DFT results

elementary step MoO<sub>2</sub>Br<sub>2</sub>* + SiH<sub>3</sub>* → MoO<sub>2</sub>Br* + SiH<sub>3</sub>Br* on Si-terminated Mo<sub>5</sub>Si<sub>3</sub>(110) by RPBE//rev-vdW-DF2 (remark: a much lower path may exist; further bonds break past the saddle) => activation barrier from the separately adsorbed reactants 1.74 eV
reaction Ta(N(CH3)2)5(NH2)* + H* → Ta(N(CH3)2)4(NH2)* + HN(CH3)2* on N-terminated ε-TaN(10-11) by optB88-vdW//rev-vdW-DF2 (remark: the same calculation in rev-vdW-DF2 missed its lab check; only an estimate, as no saddle converged) => activation barrier from the separately adsorbed reactants 0.44 eV
reaction Ir(EtCp)(chd)* + O* → Ir(cyclo[C(CHCH3)CHCHCHCH])(chd)* + OH* on Ir(111) precovered with 5.0 O per nm², 1.61 nm² cell, chd: 1,3-cyclohexadiene by rev-vdW-DF2 (remark: this method missed its lab check on clean surfaces' barriers; an adsorbed state may be short-lived) => activation barrier from the separately adsorbed reactants 1.19 eV
the reaction Ti(N(CH3)2)Cp(NH)* + H* → TiCp(NH)* + HN(CH3)2* on N/Ti-terminated TiN(100) by rev-vdW-DF2 (remark: this method missed its lab check; the saddle is only one stage's, and another may be higher; DFT didn't follow the whole path) => activation barrier from the separately adsorbed reactants 1.44 eV
MoCl<sub>5</sub>* + Al* → MoCl<sub>4</sub>* + AlCl* over Mo(110) at an Al precoverage of 14.3 per nm², supercell area of 1.12 nm² by r²SCAN+rVV10//rev-vdW-DF2 (remark: the same calculation in rev-vdW-DF2 missed its lab check on clean surfaces' barriers; it may split as it lands; a lower path, on which other bonds change too, may exist) => activation barrier from the separately adsorbed reactants 1.00 eV
reaction Cu(dmap)2* + H* → Cu(dmap)* + Hdmap* on Al/Cu-terminated θ-CuAl2(101), Hdmap: 1-dimethylamino-2-propanol, dmap: 1-dimethylamino-2-propoxide by optB88-vdW//rev-vdW-DF2 (remark: the same calculation in rev-vdW-DF2 missed its lab check; a bond is so stretched that an adsorbate may be little more than its pieces; the barrier may be far too high, as the path may not begin at the reactant's lowest pose; only an estimate, as no saddle converged) => activation barrier from the separately adsorbed reactants 0.79 eV
MoNI<sub>3</sub>* + H* → MoNI<sub>2</sub>* + HI* on the Mo/N-terminated β-Mo<sub>2</sub>N(001) surface by RPBE//rev-vdW-DF2 (remark: the program warned about an electronic state; the barrier may be far too high, as the path may not begin at the reactant's lowest pose; the path's real top is probably higher; probably too high; only an estimate, as no saddle converged) => activation barrier from the separately adsorbed reactants 2.04 eV
reaction MoO2Br2* + Si* → MoO2Br* + SiBr* on Si-terminated Mo3Si(110) precovered with 11.8 O per nm², supercell area of 1.35 nm² by RPBE//rev-vdW-DF2 (remark: the surface itself rearranges; the layer rearranges into a higher form than its reference, and a lower one may exist; the layer has a lower arrangement that the search missed; the barrier may be too low, as DFT didn't follow the whole path; DFT didn't follow the whole path) => activation barrier from the separately adsorbed reactants 1.49 eV